Computed values

crystal; system; theory; remark; minimum C–H bond length [angstrom]; max. C-H bond distance [angstrom]; length of the C–C bond [angstrom]; z coordinate relative to the highest non-hydrogen atom of the slab without adsorbate [angstrom]
La₂O₃(0001) (hexagonal, hydroxylated, 10.0 OH/nm²); "C atom (in C2H5S; bonded to 3 H and C) of reacted EtSH (split into C2H5S (on La) and H (on O)), adsorbate coverage of 0.83 per nm²"; r2SCAN+rVV10; "one of several forms of this termination; the surface is metastable, as it has a lower form; other products may be lower"; 1.09; 1.10; 1.52; 2.0